{"formula": "ordered Zn0.75Cd0.25Te", "sg": "P-43m, cubic", "xc": "SevenNet-0 (machine-learned potential)", "energy of mixing from ZnTe and CdTe in the R3m structure [meV/atom]": 6.254}